DFT results

GeSi₃C₃Sn (No. 8), +1% uniaxial deformation along [100] by DFT (PBEsol) → lattice parameter a 6.855 Å, unit cell dimension b 6.880 Å, unit-cell parameter c 5.759 Å, crystal density 4.650 g/cc, mean nearest-neighbor separation 2.000 Å, shortest Si–neighbor distance in the first coordination shell 1.914 Å